First-principles data

the gas-phase ion-pair formation e⁻ + CdS → Cd⁺ + S⁻ + e⁻; r2SCAN-D4//ωB97X-D3(BJ) (remark: not checked against measurements); thermochemical threshold energy at 0 K: 7.90 eV
bare Rh(111), S atom (in OS; bonded to O, and to 3 Rh of the surface) of reacted SOCl2 (split into OS (on Rh) and 2 × Cl (on Rh)), coverage 1.01 per nm²; PBEsol ΔSCF on r2SCAN+rVV10 geometries (remark: not checked against measurements; other products may be lower); core-level S 2p3/2 binding-energy shift (relative to S bonded to O and 2 Cl in gaseous SOCl2, after adding the adsorbate-free surface's work function): -4.89 eV
monoclinic hafnia, N<sub>O</sub> center, on the O site with 3 Hf neighbours at a mean 2.08 Å, net spin 1 μB at charge +2 and 0 μB at charge +1, in a metastable form at charge +2; r²SCAN (remark: one charge is never the lowest (negative U); from an extrapolated curve; such barriers missed their lab check, and real ones can be far lower); Marcus capture barrier (electron capture at charge +2): 1.32 eV
diamond cubic Si (Fd-3m), Se on Si's site next to interstitial H, charge +1, C3v symmetry, local vibrational mode: the 2nd highest of 2, a bend or wag of H across its bond to Si, 2-fold degenerate; r²SCAN; isotope shift of the harmonic wavenumber (D in place of the defect's H): -225.8 cm-1; harmonic H/D wavenumber ratio (D in place of the defect's H): 1.397
zinc-blende gallium(III) arsenide, N<sub>As</sub>–V<sub>As</sub> complex, charge 0, spin 1/2, about C1 symmetry, nucleus: Ga with 1 N at 2.07 Å and 2 As at 2.56 Å, with the most spin; HSE06 (remark: this charge is never the stable one; the isotropic part lacks core polarization); principal ⁶⁹Ga hyperfine value (smallest in size): 2286 MHz; principal ⁶⁹Ga hyperfine value (middle in size): 2293 MHz; principal ⁶⁹Ga hyperfine value (largest in size): 2482 MHz
cubic aluminum arsenide; GGA-PBEsol; on-site force constant of Al (in any direction): 9.6 eV/Å²
ordered Hf<sub>0.5</sub>Zr<sub>0.5</sub>O<sub>2</sub> (No. 7), O<sub>i</sub>–O<sub>i</sub> complex, polar orthorhombic phase, Hf and Zr in alternate (001) planes, charge -1, spin 1/2, about C1 symmetry, nucleus: Hf with 7 O at 2.06 to 2.24 Å, 2.06 Å from the atom with the most spin; HSE06 (remark: this charge is never the stable one); net spin on the atom (in its Voronoi cell): -0.009 electrons; net p spin on the atom (in its PAW sphere): -0.001 electrons; net d spin on the atom (in its PAW sphere): -0.009 electrons
wurtzite gallium(III) nitride (No. 186), V<sub>Ga</sub>–F<sub>i</sub> complex, charge -1, spin 1/2, about C1 symmetry, nucleus: N with 4 Ga at 1.94 to 1.96 Å, 2.93 Å from the atom with the most spin; r2SCAN on HSE06 geometries (remark: in a test radical the isotropic part was over 25% off the all-electron value); isotropic ¹⁴N hyperfine coupling a: 4.73 MHz; axial ¹⁴N hyperfine coupling b (A∥ = a + 2b): 2.02 MHz
metal-ferroelectric-metal stack of (001)-oriented P4mm PbTiO<sub>3</sub> and Ir(001) electrodes at zero bias, 17 cation planes thick, ending in PbO, fcc Ir strained to fit the film, abrupt single-domain model, planes counted from the interface that the polarization points away from; r2SCAN+rVV10 (remark: not checked against measurements); density of states at the Fermi level in cation plane 7: 6.8e-06 per eV per cation; density of states at the Fermi level in cation plane 8: 1.3e-06 per eV per cation; density of states at the Fermi level in cation plane 9: 9.7e-07 per eV per cation; density of states at the Fermi level in cation plane 10: 1.8e-06 per eV per cation; density of states at the Fermi level in cation plane 11: 5.4e-06 per eV per cation; density of states at the Fermi level in cation plane 12: 3.7e-05 per eV per cation
gas-phase ion-pair formation e⁻ + AlMePh → AlMe⁺ + Ph⁻ + e⁻; B2GP-PLYP-D3(BJ)//ωB97X-D3(BJ) (remark: not checked against measurements); thermochemical threshold energy at 0 K: 9.03 eV
dissociation of adsorbed HCOOH into adsorbed HCOO and H on Mo(110) with 1.7 preadsorbed ethylbenzene molecules per nm², 1.75 nm² cell, PhEt: ethylbenzene; rev-vdW-DF2 (remark: not checked against measurements; the search may have missed a lower arrangement of the layer); reaction energy (each species adsorbed separately): -1.22 eV
gas-phase dissociative ionization e⁻ + ZnEt2(NMe3) → ZnEt2⁺ + NMe3 + 2 e⁻; ωB97M-V//ωB97X-D3(BJ) (remark: not checked against measurements); thermochemical threshold energy at 0 K: 8.64 eV